Computed values

DFT (PBEsol) run on NbW (space group Cmme), (010) surface, 9.1 Å film (remark: doubtful: it includes the strain energy of another functional's geometry) finished: surface energy = 3.11 J/m^2
r2SCAN+D3(BJ) run on trigonal In6SbAs2P3 (10-10) surface (space group P31m), t_film = 19.5 Å finished: surface energy = 0.65 J/m^2
DFT (PBE) run on orthorhombic tridymite (silicon dioxide) (space group C2221), (110) slab, t_film = 4.4 Å (remark: doubtful: it includes the strain energy of another functional's geometry) finished: surface energy = 0.55 J/m^2 [lab value: SiO2 (amorphous): mean surface energy = 0.26 J/m² (siloxane (Si-O-Si) surface)]
r2SCAN meta-GGA run on rhombohedral Cu-Zn compound CuZn (11-20) surface (space group R-3m), t_film = 5.3 Å finished: surface energy = 1.39 J/m^2
PET-MAD-S 1.6 (machine-learned potential) run on marcasite iron ditelluride (010) surface, t_film = 12.3 Å finished: surface energy = 0.82 J/m^2
DFT (PBE) run on rhombohedral Mg4TeSe3 (11-20) surface (space group R3m), t_film = 8.7 Å finished: surface energy = 0.37 J/m^2
PET-OMAD-S (machine-learned potential) run on monoclinic Ga2S3 (space group Cc), (010) surface, 13.1 Å film finished: surface energy = 0.48 J/m^2
DFT (PBEsol) run on sinoite (disilicon dinitride oxide), (010) slab, t_film = 5.5 Å (remark: doubtful: it includes the strain energy of another functional's geometry) finished: surface energy = 2.28 J/m^2
MACE-MPA-0 (machine-learned potential) run on NbAl5 (space group P6322), (10-10) surface, 4.3 Å film finished: surface energy = 1.80 J/m^2
DFT (PBE) run on hexagonal gallium(II) selenide (10-10) surface (space group P63/mmc), t_film = 13.1 Å finished: surface energy = 0.31 J/m^2
PBEsol+D3(BJ) run on AuAlGa (space group F-43m), (110) surface, 10.6 Å film (remark: doubtful: it includes the strain energy of another functional's geometry) finished: surface energy = 1.59 J/m^2
rSCAN run on cubic NaLiSiH6 (110) surface (space group F-43m), t_film = 7.5 Å (remark: doubtful: it includes the strain energy of another functional's geometry) finished: surface energy = 0.41 J/m^2
DFT (PBE) run on ceria (cerium(IV) oxide) (space group Fm-3m), (111) slab, t_film = 6.2 Å finished: surface energy = 0.69 J/m^2 [lab value: CeO2 (Fm-3m): mean surface energy = 0.86 J/m² (surface enthalpy, hydrated surface, averaged over facets, calorimetry on nanoparticles)]
DFT-LDA run on hcp metallic lead (0001) surface (space group P63/mmc), t_film = 11.7 Å finished: surface energy = 0.41 J/m^2 [lab value: Pb (Fm-3m): mean surface energy = 0.56 J/m² (generally measured just below melting point)]
PET-OMat-S (machine-learned potential) run on orthorhombic tungsten manganese boride WMn2B4 (010) surface (space group Immm), t_film = 7.7 Å finished: surface energy = 2.96 J/m^2
MACE-MPA-0 (machine-learned potential) run on half-Heusler NiMnSb (space group F-43m), (110) surface, 6.3 Å film finished: surface energy = 1.11 J/m^2
DFT (PBE) run on NiAs-type chromium(II) telluride (10-10) surface, t_film = 7.1 Å finished: surface energy = 0.39 J/m^2
MACE-MPA-0 (machine-learned potential) run on HfSiO4 (space group I41/amd), (110) surface, 4.6 Å film finished: surface energy = 1.23 J/m^2
PBE+D3 run on rhombohedral cadmium indium aluminum oxide CdInAlO4 (11-20) surface (space group R3m), t_film = 8.3 Å (remark: doubtful: it includes the strain energy of another functional's geometry) finished: surface energy = 1.03 J/m^2
vdW-DF-C09 run on tetragonal Co-Au-Ag-Ga compound CoAuAgGa (110) surface (space group P4mm), t_film = 6.1 Å (remark: doubtful: it includes the strain energy of another functional's geometry) finished: surface energy = 1.59 J/m^2
PET-OMat-S (machine-learned potential) run on orthorhombic hafnium molybdenum phosphide HfMoP2 (010) surface (space group Imm2), t_film = 5.1 Å finished: surface energy = 2.13 J/m^2
SevenNet-l3i5 (machine-learned potential) run on tetragonal lanthanum platinum germanide LaPtGe (110) surface (space group I41md), t_film = 6.1 Å finished: surface energy = 0.91 J/m^2
DFT (PBE) run on HfTaC2 (space group R-3m), (10-10) surface, 3.7 Å film finished: surface energy = 2.95 J/m^2
DFT (PBE) run on fluorite-type CoSi2 (space group Fm-3m), (111) surface, 12.2 Å film (remark: doubtful: it includes the strain energy of another functional's geometry) finished: surface energy = 1.58 J/m^2
DFT (PBE) run on L12 Ni3Fe (111) surface (space group Pm-3m), t_film = 4.1 Å finished: surface energy = 1.98 J/m^2
DFT (PBE) run on orthorhombic K-Au compound K2Au3 (100) surface (space group Immm), t_film = 7.3 Å (remark: doubtful: it includes the strain energy of another functional's geometry) finished: surface energy = 0.37 J/m^2
PET-OMAD-S (machine-learned potential) run on orthorhombic ScVSiGe (010) surface (space group Pmc21), t_film = 5.1 Å finished: surface energy = 1.84 J/m^2
PET-OMAD-S (machine-learned potential) run on CaNi2P2 (space group I4/mmm), (100) surface, 7.7 Å film finished: surface energy = 1.28 J/m^2
Stillinger-Weber (force field) run on zinc-blende gallium(III) nitride (110) surface, t_film = 8.0 Å finished: surface energy = 2.42 J/m^2
DFT (PBEsol) run on monoclinic Ga2PAs (001) surface (space group C2/m), t_film = 13.4 Å finished: surface energy = 0.96 J/m^2
PW91 run on orthorhombic titanium(II) selenide (001) surface (space group Pnma), t_film = 6.3 Å (remark: doubtful: it includes the strain energy of another functional's geometry) finished: surface energy = 0.77 J/m^2
DFT (PBEsol) run on SnPtS4 (space group Imma), (110) surface, 5.1 Å film finished: surface energy = 0.60 J/m^2